DFT results

According to r²SCAN, tetragonal Ir₅Ru₃ (space group P4/mmm, no. 123) (remark: doubtful) has a DOS near EF (about ±0.2 eV) of 0.863 states/eV per atom.

At the PET-MAD-S 1.6 (machine-learned potential) level, orthorhombic V₅Cu (space group Cmmm, no. 65) shows an arithmetic mean of the Voigt and Reuss shear moduli of 45.05 GPa, a VRH-averaged elastic modulus E of 123.7 GPa, a ν (Hill average) of 0.372, a polycrystalline P-wave velocity of 5.703 km s⁻¹, a transverse sound velocity vt of the polycrystalline aggregate of 2.572 km s⁻¹ and a Debye temperature (elastic) of 367.9 K.

According to r²SCAN, RbLiBr2 (space group Immm) (at 1.5 GPa) (remark: without LO-TO splitting) has a highest phonon wavenumber at q = 0 (without LO–TO splitting) of 400 cm⁻¹.

At the r2SCAN+D3(BJ)+SOC level, TiNb2CN2 (space group I4/mmm) shows a DOS near EF (about ±0.2 eV) of 0.333 states/eV per atom.

At the LDA level, rhombohedral SrSbH (space group R3m, no. 160) (remark: doubtful: the gap is so narrow that the bands may be inverted) shows a CBM effective mass of 0.33 m0.

At the GGA-PBEsol level, monoclinic Ba₂BiTaO₆ (-1% uniaxial strain along [001]) shows an energy relative to the unstrained structure of 0.804 meV/atom and an applied uniaxial stress (σ > 0 for tension) of -1.654 GPa.

According to LDA, monoclinic GeIBr₂ (space group C2/m, no. 12) has a calculated energy band gap of 2.03 eV.

At the SevenNet-l3i5 (machine-learned potential) level, Cs3RbAu2P2 (space group Pm) shows an arithmetic mean of the Voigt and Reuss shear moduli of 4.11 GPa, a VRH-averaged elastic modulus E of 11.15 GPa, a ν (Hill average) of 0.358, a polycrystalline P-wave velocity of 1.853 km s⁻¹, a transverse sound velocity vt of the polycrystalline aggregate of 0.872 km s⁻¹ and a Debye temperature (elastic) of 88.37 K.